We ran SCAN on Mg6Se4TeS (space group Cm, #8) (remark: doubtful: it includes the strain energy of another functional's geometry) and found that its excess enthalpy over a mechanical mixture of P3m1 Mg3Se2Te and P3m1 Mg3Se2S is 2.497 meV per atom.